Simulation summary

formula; system; method; remark; result
hydroxylated monoclinic HfO2(-111), with 2.3 terminal OH and 2.3 bridging OH per nm²; "Cl atom (bonded to Ge; accepting an H bond from O; one of 3 alike) of intact adsorbed GeCl4, coverage 0.76 per nm²"; PBEsol ΔSCF on r²SCAN+rVV10 geometries; "its lab check passed, but had no case like this; at best metastable, as a reacted form is lower"; EB(Cl 2p3/2) (adsorbate-free surface E_vac = 0, calibrated to one experimental line) 203.58 eV
bare Cu(111); Cl atom (bonded to W) of intact adsorbed WCl5, coverage 1.14 per nm²; RPBE ΔSCF on r²SCAN+rVV10 geometries; "its lab check passed, but had no case like this; may be in another magnetic state; a charge-transfer final state, so the main line may lie higher"; Cl 2p3/2 core-level binding energy relative to EF (calibrated against one experimental peak) 197.36 eV
clean (10-10)-oriented AlN surface; "Cl atom (in Cl3Ti; bonded to Ti, and to Al of the surface; Cl-Ti 2.55 Å, Cl-surface Al 2.26 Å) of the adsorbed product of the step TiCl4 → TiCl3* + Cl*, at a coverage of 1.08/nm²"; PBEsol ΔSCF on r²SCAN+rVV10 geometries; "its lab check passed, but had no case like this; the product may have lower forms"; EB(Cl 2p3/2) (adsorbate-free surface E_vac = 0, calibrated to one experimental line) 204.16 eV
clean (100) facet of the cubic polymorph of TaN (distorted structure); Cl atom (bonded to Al, and to Ta of the surface) of intact adsorbed AlMe2Cl, at a coverage of 0.65/nm²; PBEsol ΔSCF on r²SCAN+rVV10 geometries; "its lab check passed, but had no case like this; the thin slab distorts; the surface is metastable, as it has a lower form; the slab is probably too thin, so it may be 0.4 eV off"; Cl 2p3/2 core-level binding energy relative to EF (calibrated against one experimental peak) 200.15 eV
clean (10-10)-oriented GaN surface; "Cl atom (bonded to Si; Cl-Si 2.03 Å) of intact adsorbed Si2Cl6, at a coverage of 1.01/nm²"; r²SCAN ΔSCF on r²SCAN+rVV10 geometries; "its lab check passed, but had no case like this; partly dissociated, with a bond stretched by over 18%; at best metastable, as a reacted form is lower"; EB(Cl 2p3/2) (adsorbate-free surface E_vac = 0, calibrated to one experimental line) 205.30 eV
siloxane-terminated α-quartz SiO2(0001) surface; "Cl atom (bonded to Al; one of 3 alike) of intact adsorbed AlCl3, at a coverage of 0.70/nm²"; HSE06 ΔSCF on r²SCAN+rVV10 geometries; its lab check passed, but had no case like this; EB(Cl 2p3/2) (adsorbate-free surface E_vac = 0, calibrated to one experimental line) 204.50 eV
bare anatase TiO2(101); Cl atom (bonded to 3 F, and to O of the surface) of intact adsorbed ClF3, coverage 0.86 per nm²; PBEsol ΔSCF on r²SCAN+rVV10 geometries; "its lab check passed, but had no case like this; at best metastable, as a reacted form is lower; less sure, as electrons probably drifted into a level that the hole pulls down; functionals disagree widely"; EB(Cl 2p3/2) (adsorbate-free surface E_vac = 0, calibrated to one experimental line) 209.24 eV
β-Si3N4(0001) with 6.0 NH2 and 6.0 NH per nm²; "Cl atom (in Cl2Sb; bonded to Sb; one of 2 alike) of the adsorbed product of the step N-H* + SbCl3 → N-SbCl2* + HCl, coverage 0.67 per nm²"; PBEsol ΔSCF on r²SCAN+rVV10 geometries; "its lab check passed, but had no case like this; the product may have lower forms; less sure, as electrons probably drifted into a level that the hole pulls down"; EB(Cl 2p3/2) (adsorbate-free surface E_vac = 0, calibrated to one experimental line) 203.22 eV